Computed values

| compound | symmetry | system | functional | remark | result |
|---|---|---|---|---|---|
| hexagonal NaLaNiCuAs$_{2}$ | P-6m2, no. 187 | SL with (m, n) = (2, 2) | r²SCAN+rVV10 | - | density of states N(E) averaged over approximately E$_{F}$ ± 0.4 eV 0.494 states/eV per atom |
| trigonal TiCo$_{2}$AsP | P3m1, no. 156 | SL with (m, n) = (1, 1) | WC | doubtful: the average over energy may be far from the value at the Fermi level itself, and can even change the other way | density of states N(E) averaged over approximately E$_{F}$ ± 0.4 eV 0.814 states/eV per atom |
| Mn3Co | Pmmn | - | DFT-r2SCAN | - | density of states N(E) averaged over approximately E$_{F}$ ± 0.4 eV 1.109 states/eV per atom |
| orthorhombic ScHf$_{2}$As | Cmcm, no. 63 | - | DFT-PBEsol | - | density of states N(E) averaged over approximately E$_{F}$ ± 0.4 eV 0.786 states/eV per atom |
| orthorhombic PdSn$_{4}$ | Ccce, no. 68 | - | DFT-r2SCAN | - | density of states N(E) averaged over approximately E$_{F}$ ± 0.4 eV 0.370 states/eV per atom |
| CoIrPt2Cu2 | Cm | 2 + 2 superlattice | DFT-PBEsol | - | density of states N(E) averaged over approximately E$_{F}$ ± 0.4 eV 1.054 states/eV per atom; spin polarization around the Fermi energy -30.64 %; largest atomic spin magnetic moment 1.765 Bohr magnetons |
| trigonal ordered Pd$_{2}$Te$_{0.5}$S$_{0.5}$ | P-3m1, no. 164 | SL with (m, n) = (2, 2) | r²SCAN+rVV10 | - | density of states N(E) averaged over approximately E$_{F}$ ± 0.4 eV 0.505 states/eV per atom |
| W2Co5Ir5 | Pmmm | 1 + 1 superlattice | DFT-PBEsol | - | density of states N(E) averaged over approximately E$_{F}$ ± 0.4 eV 1.037 states/eV per atom; spin polarization around the Fermi energy -0.45 %; largest atomic spin magnetic moment 0.425 Bohr magnetons |
| ZrTaSTe3 | P3m1 | - | DFT-r2SCAN | - | density of states N(E) averaged over approximately E$_{F}$ ± 0.4 eV 0.422 states/eV per atom |
| orthorhombic Y$_{2}$MnRh$_{2}$ | Immm, no. 71 | - | DFT-r2SCAN | - | density of states N(E) averaged over approximately E$_{F}$ ± 0.4 eV 0.605 states/eV per atom; spin polarization around the Fermi energy -14.92 %; largest atomic spin magnetic moment 4.024 Bohr magnetons |
| HfSnPb | C2/m | 2 + 2 superlattice | DFT-PBEsol | - | density of states N(E) averaged over approximately E$_{F}$ ± 0.4 eV 0.434 states/eV per atom |
| cubic Hf$_{6}$PtPd | Pm-3, no. 200 | - | HSE12s | - | density of states N(E) averaged over approximately E$_{F}$ ± 0.4 eV 0.862 states/eV per atom |
| U2AsPS2 | P4/nmm | 2 + 2 superlattice | DFT-PBEsol | - | density of states N(E) averaged over approximately E$_{F}$ ± 0.4 eV 1.585 states/eV per atom; spin polarization around the Fermi energy 64.55 %; largest atomic spin magnetic moment 1.798 Bohr magnetons |
| cubic ordered V$_{3}$Al$_{0.5}$Ga$_{0.5}$ | Pm-3, no. 200 | SL with (m, n) = (1, 1) | DFT-PBEsol | - | density of states N(E) averaged over approximately E$_{F}$ ± 0.4 eV 1.480 states/eV per atom; spin polarization around the Fermi energy -1.98 %; largest atomic spin magnetic moment 0.077 Bohr magnetons |
| tetragonal Ti$_{4}$Co | I4/m, no. 87 | - | SCAN | - | density of states N(E) averaged over approximately E$_{F}$ ± 0.4 eV 1.235 states/eV per atom |
| trigonal Mg$_{2}$Pt$_{2}$AlGa | P-3m1, no. 164 | SL with (m, n) = (2, 2) | DFT-HSE06 | - | density of states N(E) averaged over approximately E$_{F}$ ± 0.4 eV 0.262 states/eV per atom |
| orthorhombic HgGeBiSb | I2$_{1}$2$_{1}$2$_{1}$, no. 24 | SL with (m, n) = (1, 1) | TPSS | - | density of states N(E) averaged over approximately E$_{F}$ ± 0.4 eV 0.176 states/eV per atom |
| monoclinic MgHfNbC | P2/m, no. 10 | SL with (m, n) = (1, 1) | optB86b-vdW | - | density of states N(E) averaged over approximately E$_{F}$ ± 0.4 eV 0.585 states/eV per atom |
| MnP-type NiGe | - | - | DFT-HSE06 | - | density of states N(E) averaged over approximately E$_{F}$ ± 0.4 eV 0.205 states/eV per atom |
| cubic Nb$_{3}$Co | Pm-3n, no. 223 | - | r²SCAN+rVV10 | - | density of states N(E) averaged over approximately E$_{F}$ ± 0.4 eV 0.922 states/eV per atom |
| orthorhombic HfZrTi$_{2}$Ge$_{8}$ | Pmm2, no. 25 | SL with (m, n) = (2, 2) | DFT-PBEsol | doubtful: the k-mesh, or the interpolation on it, may be too coarse | density of states N(E) averaged over approximately E$_{F}$ ± 0.4 eV 0.338 states/eV per atom |
| tetragonal CdZr$_{3}$ | I4/mmm, no. 139 | - | DFT-HSE06 | - | density of states N(E) averaged over approximately E$_{F}$ ± 0.4 eV 0.732 states/eV per atom |
| trigonal TiNbC | P3m1, no. 156 | SL with (m, n) = (3, 3) | DFT-HSE06 | - | density of states N(E) averaged over approximately E$_{F}$ ± 0.4 eV 0.516 states/eV per atom |
| monoclinic ordered TiTa$_{0.5}$Nb$_{0.5}$ | P2$_{1}$/m, no. 11 | SL with (m, n) = (2, 2) | r²SCAN+SOC | - | density of states N(E) averaged over approximately E$_{F}$ ± 0.4 eV 1.355 states/eV per atom |
| tetragonal Fe$_{3}$Pd$_{2}$Pt$_{2}$Ni | P4/nmm, no. 129 | SL with (m, n) = (2, 2) | rVV10 | - | density of states N(E) averaged over approximately E$_{F}$ ± 0.4 eV 0.907 states/eV per atom; spin polarization around the Fermi energy -53.54 %; largest atomic spin magnetic moment 3.167 Bohr magnetons; magnetocrystalline anisotropy energy (MAE, easy axis positive) 0.439 meV per atom; MAE density (easy axis if positive) 4.989 MJ/m³; element-resolved orbital moment for the most magnetic element 0.078 Bohr magnetons |
| Ni2B | I4/mcm | - | r²SCAN+rVV10 | - | density of states N(E) averaged over approximately E$_{F}$ ± 0.4 eV 0.613 states/eV per atom |
| HfMn2As2 | I4/mmm | - | OFR2 | - | density of states N(E) averaged over approximately E$_{F}$ ± 0.4 eV 0.808 states/eV per atom |
| orthorhombic CrHfCN | Pmma, no. 51 | SL with (m, n) = (2, 2) | DFT (LDA) | - | density of states N(E) averaged over approximately E$_{F}$ ± 0.4 eV 0.561 states/eV per atom; spin polarization around the Fermi energy 27.32 %; largest atomic spin magnetic moment 2.051 Bohr magnetons |
| orthorhombic TaTiNb$_{4}$Mo$_{6}$ | Cmmm, no. 65 | SL with (m, n) = (1, 1) | DFT (LDA) | - | density of states N(E) averaged over approximately E$_{F}$ ± 0.4 eV 0.891 states/eV per atom |
| tetragonal MoCoNi$_{2}$ | P4/mmm, no. 123 | - | rSCAN | - | density of states N(E) averaged over approximately E$_{F}$ ± 0.4 eV 1.244 states/eV per atom |
| orthorhombic Hf$_{2}$ZnN | Cmcm, no. 63 | - | DFT-r2SCAN | - | density of states N(E) averaged over approximately E$_{F}$ ± 0.4 eV 0.362 states/eV per atom |
| tetragonal BaGa$_{3}$Si | I4mm, no. 107 | - | optB88-vdW | - | density of states N(E) averaged over approximately E$_{F}$ ± 0.4 eV 0.268 states/eV per atom |